Calculated properties

DFT (r2SCAN) run on Rh (space group Fm-3m, no. 225), cleavage through a sheet of Cu on Rh sites in the (111) plane, copper sheet concentration 4.0/nm², equivalent to 1 in every 4 primitive planar cells, neutral supercell, split at an interlayer distance of 2.19 Å (remark: r2SCAN probably overstates the clean faces' magnetism) finished: traction (at a rigid opening of 0.25 Å) = 27.4 GPa, traction (at a rigid opening of 0.45 Å) = 32.6 GPa, traction (at a rigid opening of 0.65 Å) = 30.7 GPa, traction (at a rigid opening of 0.9 Å) = 25.3 GPa, traction (at a rigid opening of 1.4 Å) = 14.3 GPa, traction (at a rigid opening of 2.2 Å) = 4.80 GPa
DFT (PBEsol) run on Co (space group P63/mmc, no. 194), free-standing 1.84 nm thick (11-20) film, 15-layer slab (remark: this method missed its lab check on elements' work functions) finished: work function = 4.52 eV
PBEsol on HSE06 geometries run on monoclinic HfO2 (space group P21/c, no. 14), scandium–zirconium defect pair (Sc_Hf–Zr_Hf), charge 0, spin 1/2, about C1 symmetry, nucleus: O with 3 Hf at 2.03 to 2.16 Å, 2.76 Å from the atom with the most spin finished: isotropic ¹⁷O hyperfine coupling a = -4.89 MHz, axial ¹⁷O hyperfine coupling b (A∥ = a + 2b) = -11.9 MHz, quadrupole coupling eQVzz/h of ¹⁷O = -1.24 MHz, net spin on the atom (in its Voronoi cell) = 0.076 electrons
DFT (r2SCAN) run on NbAl3 (space group I4/mmm, no. 139), D0₂₂ lattice compressed along [001] under uniaxial stress, transverse and shear stresses relaxed finished: transverse strain (perpendicular to the load and to [100], at 0.8% compressive strain) = 0.1 %, transverse strain (perpendicular to the load and to [100], at 2% compressive strain) = 0.3 %, transverse strain (perpendicular to the load and to [100], at 4% compressive strain) = 0.7 %, transverse strain (perpendicular to the load and to [100], at 6% compressive strain) = 1.1 %, transverse strain (perpendicular to the load and to [100], at 8% compressive strain) = 1.6 %, transverse strain (perpendicular to the load and to [100], at 10% compressive strain) = 2.3 %